Computed values

| Formula | Case | Theory | Remark | Zr 3d5/2 binding energy shift relative to the substrate peak [eV] |
|---|---|---|---|---|
| clean monoclinic ZrO2(-111) surface | surface Zr atom (bonded to 6 O, and to N of the adsorbate; 0.9 Å below the adsorbate-free surface's top heavy atom; one of 2 alike) beside intact adsorbed Hf(NMe2)4, adsorption density 0.75 nm⁻² | HSE06 ΔSCF on r²SCAN+rVV10 geometries | its lab check passed, but had no case like this; less sure for a transition metal in a compound | -0.28 |